Simulation summary

We ran LAK ΔSCF on r²SCAN geometries on an In atom (with a share of the trapped electrons; neighbours O at 2.13, 2.20, 2.25 and 2.26 Å; nearest metal In at 2.97 Å; 1.69 Å from the defect) at an O vacancy (charge 0; the missing O was bonded to 2 In and 1 Zn; nearest metals In at 1.7 Å, Zn at 1.7 Å, In at 1.8 Å, Zn at 3.4 Å and Zn at 3.5 Å) in a-InZnO (In:Zn = 1:1) (remark: not checked against measurements; a learned potential made the glass) and found that its ΔBE(In 3d) relative to the In mean in the defect-free film is -0.28 eV.
We ran PBE0-D3(BJ)//ωB97X-D3(BJ) on the dissociative attachment process e + SeO(OH) → O + Se(OH)⁻ in the gas phase (remark: not checked against measurements) and found that its E_th (thermochemical, 0 K) is 2.44 eV.
When the nitrogen–palladium neutral-atom pair in isolation (lowest electronic state found, positive when Pd carries the partial positive charge) is calculated with scalar-relativistic r²SCAN, the dipole moment at R = 1 Å is -2.61 D, the dipole moment at R = 1.1 Å is -0.48 D, the dipole moment at R = 1.2 Å is 0.16 D, the dipole moment at R = 1.3 Å is 0.83 D, the dipole moment at R = 1.4 Å is 1.45 D and the dipole moment at R = 1.5 Å is 1.99 D.
When polar orthorhombic (Pca21) Hf0.5Zr0.5O2 with Y on 6.25% of the cation sites and compensating vacancies on 1.56% of the O sites (biaxially strained (+2%) (001) film, single Hf15Zr15Y2O63 SQS, coherent polarization reversal through the tetragonal structure) is calculated with HSE06 on r²SCAN+rVV10 geometries (remark: the tetragonal structure is no minimum here, so the path may pass by others), the calculated band gap E_g (at the transition state) is 5.31 eV.
We ran RPBE//rev-vdW-DF2 on the elementary step SiH3Cl* + * → SiH3* + Cl* on CoSi2(111) with Si termination (remark: not checked against measurements) and found that its reaction energy with each species adsorbed separately is -0.46 eV.
We ran r²SCAN on Cl trapped at a vacancy in Ru (P63/mmc) (Cl next to 9 Ru) and found that its Bader charge on Cl is -0.47 e and its QTAIM atomic basin volume of Cl is 13.4 Å^3.
We ran DLPNO-CCSD(T)/CBS//B3LYP-D4 plus ωB97M-V/SMD solvation on the splitting of the BF2-OSi(OH)3 cluster (borosilicate glass model) at its B-O linkage by F⁻ in aqueous medium (associative attack at 1 molar etchant, with 3 more water molecules included explicitly) (remark: this method missed its lab check; a lower path may exist) and found that its ΔG‡ at 25 °C (maximum rise in G from the reactants or any prior on- or off-path minimum) is 137.5 kJ/mol and its decadic logarithm of the Eyring–Polanyi rate per bond in s⁻¹ at 25 °C with etchant at 1 mol dm⁻³ is -11.3.
When the process e⁻ + Ta(SiH3)Cl4 → TaCl4⁻ + SiH3 (DEA, gas phase) is calculated with PBE0-D3(BJ)//ωB97X-D3(BJ) (remark: not checked against measurements; a ground state's spin is unsure), the E_th (thermochemical, 0 K) is 0.10 eV.
When a (111) slab of molybdenum silicide Mo3Si (Pm-3n, No. 223) (outer planes as cut: Si/Mo3/Si/Mo3 at depths of 0.0/0.7/1.4/2.1 Å) is calculated with r²SCAN+rVV10//rev-vdW-DF2 (remark: not checked against measurements), the surface energy (at mid-range chemical potentials) is 3.23 J/m^2.
When the gas-phase dissociative electron attachment e⁻ + SnCl3(StBu) → SnCl2(StBu)⁻ + Cl is calculated with B2GP-PLYP-D3(BJ)//ωB97X-D3(BJ) (remark: not checked against measurements), the E_th (thermochemical, 0 K) is -0.04 eV.
When a pair made of Ta replacing Sn and Zn replacing Sn in rutile SnO2 (P42/mnm, No. 136) (defect charge of -1) is calculated with r²SCAN, the O Bader charge averaged over 2 atoms located 1.4 Å from the center of the defect is -1.21 e, the O Bader charge averaged over 2 atoms located 2.5 Å from the center of the defect is -1.26 e, the O Bader charge averaged over 2 atoms located 2.6 Å from the center of the defect is -1.28 e, the O Bader charge averaged over 2 atoms located 3.4 Å from the center of the defect is -1.29 e, the O Bader charge averaged over 2 atoms located 3.5 Å from the center of the defect is -1.30 e and the O Bader charge averaged over 2 atoms located 3.9 Å from the center of the defect is -1.29 e.
When antipolar orthorhombic (Pbca) HfO2 with Sc on 12.5% of the cation sites and Nb on 12.5% of the cation sites (stress-free, one quasi-random Hf24Sc4Nb4O64 cell) is calculated with GGA-PBEsol (remark: not checked against measurements), the shortest edge length of the pseudo-cubic unit cell is 4.964 Å, the intermediate pseudocubic lattice parameter is 5.028 Å and the maximum pseudocubic lattice parameter is 5.196 Å.
We ran rev-vdW-DF2 on r²SCAN+rVV10 geometries on the reaction Al-O + H2O → Al-OH + H-O of one molecule with one Al-O bond in amorphous Al2SiO5 (at one 1.87 Å bond picked as typical, with the attacked Al bonded to 5 O, and the leaving O to 4 Al at angles of 84°, 123° and 138° to the bond) (remark: barely checked against measurements; a learned potential made the glass; probably about 0.2 eV too low, to judge by coupled cluster on molecules; the search is unsure in glasses with a metal; the highest of 2 saddles) and found that its TS energy (relative to the isolated molecule and bare glass) is 1.82 eV.
When a freestanding polar orthorhombic (Pmn2_1) HfO2 (101) slab with 6 cation layers (indexed to lattice parameters 3.4, 5.1 and 3.8 Å, each 26 Å² cell with 1 additional F⁻ on the positive surface and an equal number of F on O sites of the negative surface) is calculated with r²SCAN+rVV10 (remark: not checked against measurements), the E(parent bulk) − E(monoclinic P21/c bulk) is 109.9 meV per cation.
We ran r²SCAN on C on Si's site next to interstitial H in diamond cubic Si (Fd-3m) (in its lowest form at each charge) and found that its Ω_rel for q = -1 with E_F at the valence-band maximum is -12.5 Å^3, its V_rel (q = -1, E_F = CBM) is -9.7 Å^3, its slope of defect formation energy vs. (001) biaxial tensile strain, charge state -1, Fermi level at VBM is 96 meV/%, its minimum ∂E_form/∂ε over orientations, uniaxial tension along [110] with lateral relaxation, charge state -1, Fermi level at E_v is -27 meV/% and its maximum strain derivative of the defect formation energy over orientations, uniaxial tension along [110], charge state -1, Fermi level at the VBM is 117 meV/%.
When the gas-phase reaction SbH2(SiMe3) → SbH + SiHMe3 is calculated with r²SCAN-D4//PBE0-D3(BJ) (remark: not checked against measurements), the heat of reaction at 298 K (ΔH, negative if exothermic) is 120.4 kJ/mol.
We ran r²SCAN on a vacancy of N in wurtzite AlN (P63mc) (net spin 1 μB at charge +2 and 0 μB at charge +1) and found that its ΔQ (+2/+1) is 2.61 amu^½ Å and its maximum atomic displacement between charge states +2 and +1 is 0.40 Å.
We ran transition-state theory on optB88-vdW//r²SCAN+rVV10 on the reaction N-H* + HfCp(OMe)3 → N-Hf(C5H5)(OMe)2* + MeOH (HfCp(OMe)3 = (cyclopentadienyl)trimethoxohafnium) on amorphous Si3N4 with 4.3 NH2 and 4.3 NH per nm² (1.16 nm² cell, gas at 10 Pa) (remark: not checked against measurements; its edge-sharing tetrahedra may be unusually reactive; one patch of a glass that a learned potential made; the slab has a lower form) and found that its −k_B d ln k_des/d(1/T) of the gaseous product at 250 °C is 0.44 eV and its decadic logarithm of the rate constant for release of the gaseous product from the surface in s⁻¹ at 250 °C is 12.9.
We ran HSE06 (partly with r²SCAN force constants) + T-matrix and Boltzmann transport on In replacing Al in cubic AlAs (electrically neutral) (remark: the same calculation in r2SCAN missed its lab check) and found that its lattice contribution to the thermal conductivity at room temperature with 1 × 10¹⁷ defects per cm³ is 99.6 W m-1 K-1, its 300 K lattice thermal conductivity at a defect density of 1E18 cm-3 is 95.8 W m-1 K-1, its k_L (300 K, defect conc. 1e19 cm⁻³) is 76.9 W m-1 K-1, its phonon thermal conductivity at room temperature and a defect density of 1 × 10²⁰ cm⁻³ is 39.5 W m-1 K-1 and its κ_lat(300 K) at a defect concentration of 1×10²¹ cm⁻³ is 14.7 W m-1 K-1.
When SiBr4(ads) on the mixed Mo–Si termination of tetragonal MoSi2(110) is calculated with optB88-vdW//rev-vdW-DF2 (remark: the same calculation in rev-vdW-DF2 missed its lab check on binding energies), the free energy of adsorption with harmonic vibrational contributions at 200 °C and 10 Pa is -1.31 eV, the free energy of adsorption with harmonic vibrational contributions at 300 °C and 10 Pa is -1.06 eV and the free energy of adsorption with harmonic vibrational contributions at 400 °C and 10 Pa is -0.82 eV.
We ran RPBE + Boltzmann transport on CrB-type YSi (Cmcm) (remark: the same calculation in r2SCAN missed its lab check) and found that its electron mean free path λ along a at 295 K, from the ρλ product and the phonon-limited resistivity is 7.74 nm, its EMFP at 295 K, ∥ b (ρλ product / phonon-limited resistivity) is 8.54 nm, its phonon-limited electron mean free path at 295 K along the c axis, calculated as ρλ divided by the phonon-limited resistivity is 6.79 nm, its current-weighted electron mean free path along the a axis at 295 K is 7.83 nm, its current-weighted electron MFP along b at 295 K is 8.83 nm and its current-weighted electron mean free path along the c axis at 295 K is 7.42 nm.
We ran r²SCAN-D4/SMD//B3LYP-D4 with no outer waters on the aqueous equilibrium [Bi(H2O)8]³⁺ + C6H5O7³⁻ ⇌ [Bi(C6H5O7)(H2O)4] + 4 H2O (ligand, in any protonation state: citrate) (remark: the same calculation in ωB97M-V/SMD missed its lab check; the method's mean absolute error on like measurements is 8.8 log units) and found that its log10 of the association constant at 25 °C is 31.9.
We ran r²SCAN on V_O with added N near the a-Al2O3/a-In3GaZn2O8 interface (d_int = 6.7 Å (in a-In3GaZn2O8, from interface #2)) (remark: one site in one model; the defect moves or rebonds away from this site; a lower structure may be missing; not checked against measurements) and found that its E_bind of N (isolated-atom reference, positive = stable against loss of the atom), same charge +2 with and without the atom is 1.36 eV and its dissociation energy for release of a free N atom, E_F = E_CBM of a-In3GaZn2O8 is 2.00 eV.
We ran B2GP-PLYP-D3(BJ)//ωB97X-D3(BJ) on the dissociative attachment process e + GeFCl2 → F + GeCl2⁻ in the gas phase (remark: not checked against measurements) and found that its E_th (thermochemical, 0 K) is 1.73 eV.
When the gas-phase ion-pair formation e⁻ + SeMe(SH) → Se(SH)⁻ + CH3⁺ + e⁻ is calculated with PBE0-D3(BJ)//ωB97X-D3(BJ) (remark: not checked against measurements), the E_th (thermochemical, 0 K) is 10.47 eV.
When gaseous YF3 (name: yttrium trifluoride) is calculated with ωB97M-V//ωB97X-D3(BJ), the Y 5s contribution to the orbital occupied by the extra electron at the optimized anion geometry is 50 %, the Y 4d contribution to the orbital occupied by the extra electron at the optimized anion geometry is 17 %, the fraction of the relaxed anion's excess-electron orbital outside the occupied free-atom shells is 31 % and the r_rms of the extra electron's orbital in the relaxed anion is 2.5 Å.
When the gas-phase reaction Al(CH3)3 + SiH3OH → Al(OSiH3)(CH3)2 + CH4 (second reactant: a molecular model of a lone silanol, in its smallest model; surface modeled: silica) is calculated with r²SCAN-D4//ωB97X-D3(BJ) (remark: not checked against measurements), the singlet TS enthalpy relative to isolated reactants (T = 298 K) is -41.5 kJ/mol.
When Hf(MeCp)2Me(OMe) adsorbed on bare Cu2O(111) (coverage 0.81 per nm², intact) is calculated with r²SCAN+rVV10 (remark: at best metastable, as a reacted form is lower in r2SCAN+rVV10), the largest C-O bond length change upon adsorption is 0.037 Å.
We ran PBE0-D3(BJ)//ωB97X-D3(BJ) on the gas-phase dissociative electron attachment e⁻ + C2F5 → CF3 + CF2⁻ (parent molecule: pentafluoroethyl radical) (remark: not checked against measurements) and found that its E_th (thermochemical, 0 K) is 2.26 eV.
We ran LDA on polar orthorhombic (Pca21) Hf0.75Zr0.25O2 with Sc on 6.25% of the cation sites and compensating vacancies on 1.56% of the O sites (zero stress, one Hf23Zr7Sc2O63 special quasirandom structure (SQS)) (remark: not checked against measurements) and found that its ⟨ε_∞⟩ is 5.19.
We ran r²SCAN on a free-standing (100) nanofilm (thickness 0.61 nm) of Al-Sc compound Al3Sc (Pm-3m, No. 221) (conduction along [011] at 300 K, ordered array of 6 oxygen adatoms per nm² on the upper face of 3 atomic layers ending in aluminum on both sides) (remark: not checked against measurements) and found that its Sharvin conductance per width G_Sh/W at a Fermi-level offset of -0.2 eV is 4.40 G₀/nm, its Sharvin conductance per width G_Sh/W at a Fermi-level offset of -0.1 eV is 4.34 G₀/nm, its Sharvin conductance per width G_Sh/W at a Fermi-level offset of +0.1 eV is 3.32 G₀/nm and its Sharvin conductance per width G_Sh/W at a Fermi-level offset of +0.2 eV is 3.31 G₀/nm.
When an O atom (neighbours Zn at 1.83 Å (which has 4 O), Zn at 1.91 Å (4 O), Zn at 1.92 Å (4 O)) in amorphous In-Ga-Zn oxide (In:Ga:Zn = 1:1:2) (defect-free, quenched sample 1) is calculated with HSE06 ΔSCF on r²SCAN geometries (remark: not checked against measurements; a learned potential made the glass), the ΔBE(O 1s) relative to the O mean in the defect-free film is -0.76 eV.